First-principles data

Compound	Symmetry	Case	Functional	Remark	Formation energy E$_f$ [eV]
AgPd$_3$Ba$_2$Sb$_4$	P$\bar{4}$m2	neutral Ba interstitial, 30-atom cell, from the pure elements	DFT (PBEsol)	-	3.28
ZrCl	-	neutral missing Cl atom in a sheet, 36-atom cell, Zr-rich	r²SCAN+SOC	doubtful: it includes the strain energy of another functional's geometry	0.95
LaKGeSe$_4$	P2$_1$	neutral missing Se atom (site 1 of 4), 28-atom cell, from the pure elements	HSE06 hybrid DFT	doubtful: it includes the strain energy of another functional's geometry	1.73
La2ZnGe	Fm-3m	neutral La vacancy, 32-atom cell, from the pure elements	r2SCAN meta-GGA	-	1.64
Ni$_2$PdIrSi$_2$	P4mm	neutral Ni-on-Pd antisite, 24-atom cell, from the pure elements	r2SCAN meta-GGA	-	0.51
Sc$_6$As$_3$PS$_2$	C2/m	neutral S-on-As antisite (site 1 of 2), 36-atom cell, from the pure elements	HSE06 hybrid DFT	doubtful: it includes the strain energy of another functional's geometry	-0.88
Cs4Cl3Br	Pm-3m	neutral Cl vacancy, 32-atom cell, from the pure elements	PET-OMat-S (machine-learned potential)	-	4.11
SnGa$_3$Ba$_2$	Pmm2	neutral missing Ba atom (next to 10 Ga and 2 Sn), 24-atom cell, from the pure elements	OFR2	doubtful: it includes the strain energy of another functional's geometry	3.08
Zn$_4$Be$_2$SeTe$_5$	Cm	neutral missing Zn atom (site 3 of 4), 36-atom cell, from the pure elements	r2SCAN meta-GGA	-	2.30
La$_8$GeSe$_4$S$_3$	R$\bar{3}$m	neutral missing La atom (next to 3 S and 3 Se), 32-atom cell, from the pure elements	PET-OMat-S (machine-learned potential)	-	2.07
Pd$_2$Sc$_5$As	Fmmm	neutral Sc interstitial, 32-atom cell, from the pure elements	HSE06 hybrid DFT	doubtful: it includes the strain energy of another functional's geometry	3.33
ScPt2Zn2Ga2	R-3m	neutral Sc-on-Ga antisite, 28-atom cell, from the pure elements	r²SCAN+D3(BJ)-ATM+SOC	doubtful: it includes the strain energy of another functional's geometry	-1.03
ZrHfS$_3$Te	P$\bar{3}$m1	neutral missing S atom (site 2 of 3), 36-atom cell, from the pure elements	MACE-MPA-0 (machine-learned potential)	doubtful: it includes the strain energy of another functional's geometry	3.07
Nb6Mo5Al	C2/m	neutral Nb vacancy (next to 1 Al, 7 Mo and 6 Nb), 24-atom cell, from the pure elements	OFR2	doubtful: it includes the strain energy of another functional's geometry	4.28
Si$_2$GeSn	Pmm2	neutral Sn-on-Si antisite (site 2 of 4), 32-atom cell, from the pure elements	r2SCAN meta-GGA	-	0.14
In$_6$Pd	P4/mmm	neutral missing In atom (site 1 of 3), 28-atom cell, Pd-rich	DFT (PBEsol)	-	0.11